surface reaction RuH(PF₃)₃_ads → RuH(PF₃)₂_ads + PF₃_ads at the Al/Ru-terminated (110) surface of RuAl | r2SCAN+rVV10//rev-vdW-DF2 (remark: this method puts whole depositions too far uphill; the slab's lower magnetic state isn't used) | energy change of the surface reaction, each species adsorbed on its own -0.64 eV